In₃GaSe₃S₃ (P1); rVV10 (remark: doubtful: it includes the strain energy of another functional's geometry); alloy formation enthalpy from the R3 parent compounds In₃GaS₆ and In₃GaSe₆ 4.147 meV atom⁻¹